{"formula": "alpha-alumina", "sg": "#167", "case": "As-on-O substitution, neutral charge state with 1 unpaired electron", "xc": "r2SCAN", "on-site IFC of As (softest axis) [eV/Å²]": 9.9, "As self-force constant in the principal direction of intermediate stiffness [eV/Å²]": 29.7, "As self-force constant along the stiffest principal axis [eV/Å²]": 41.7}
{"formula": "indium phosphide", "case": "As-on-In substitution, defect charge +1, spin magnetic moment 1 μ_B", "xc": "HSE06", "remark": "from a small supercell, whose images affect the defect strongly", "on-site IFC of As (softest axis) [eV/Å²]": 9.0, "As self-force constant in the principal direction of intermediate stiffness [eV/Å²]": 9.0, "As self-force constant along the stiffest principal axis [eV/Å²]": 9.4}
{"formula": "zinc telluride", "case": "As-on-Te substitution, in the q = -1 charge state", "xc": "HSE06", "onsite force constant Φ_ii of the arsenic atom along any direction [eV/Å²]": 10.7}